Computed values

(20-21)-oriented LiSn4 surface (P-6m2) / r²SCAN / γ_surf: 0.34 J m-2
(100)-oriented CaY2O4 surface (Fd-3m) / r²SCAN (remark: may be polar) / γ_surf: 1.60 J m-2